First-principles data

HSE12s predicts that ordered Si0.5Ge0.25Sn0.25 (#8) has a computed smallest direct gap of 0.510 eV.
r2SCAN gives TaMoCN (#31) a λe-ph of 0.503 and an electron mean free path (EMFP) at 300 K of 4.809 nm.
r2SCAN gives PdSe2F (#20) (+2% uniaxial strain parallel to [100]) a volume of 19 Å^3/atom.
r2SCAN predicts that C40 VSi2 (+2.4% uniaxial strain parallel to [11-20]) (remark: without LO-TO splitting) has a highest Γ-point phonon frequency of 429 cm⁻¹.
MACE-MPA-0 (machine-learned potential) gives TiV3O6 (#146) a C44 of 69.79 GPa, a Poisson's ratio (Hill) of 0.344, a longitudinal sound velocity vl (polycrystalline) of 7.829 km s⁻¹, an aggregate shear-wave velocity VS of 3.816 km s⁻¹ and a θD from the mean sound velocity of 578.0 K.
HSE06+D3(BJ) gives NaNCO (#63) a computed smallest direct gap of 6.374 eV.
PET-OMAD-S (machine-learned potential) gives ordered Sr2Se0.5S2.5 (#8) a lowest optical-branch frequency at the BZ center (negative for an imaginary mode) of 54.10 cm⁻¹.
LDA predicts that NaCl-type HgO (remark: doubtful: it includes the strain energy of another functional's geometry) has a relative energy vs. the P3221 polymorph of 135.0 meV per atom.
LDA predicts that NbAu2 (P6/mmm) (at 8 GPa) (remark: without LO-TO splitting) has a highest Γ-point phonon frequency of 206 cm⁻¹.
r2SCAN gives SrHf2Pt2 (#139) a bulk resistivity at room temperature of 24 μΩ·cm.
r²SCAN+D3(BJ) predicts that HfZr2Se3Te3 (#157) has an E_f of -1.3 eV/atom.
PBEsol gives Zn5MgS6 (#12) a Hill shear modulus of 40.46 GPa, a Hill Young's modulus EH of 104.4 GPa, a Poisson's ratio (Hill) of 0.290, a longitudinal sound velocity vl (polycrystalline) of 5.420 km s⁻¹ and an aggregate shear-wave velocity VS of 2.948 km s⁻¹.